- monoclinic PtTi₃Si₄ (space group No. 6): GGA-PBEsol V/N 14 Å^3/atom
- tetragonal C₃Si (space group No. 115): rSCAN V/N 8 Å^3/atom
- LuSi2NbO8 (space group I-4m2), +1.5% biaxial strain in the (001) plane: SevenNet-l3i5+D3(BJ) (machine-learned potential) V/N 11 Å^3/atom
- Fe3Co2Ni (space group P4/mmm), -1.5% biaxial strain in the (001) plane: GGA-PBE V/N 11 Å^3/atom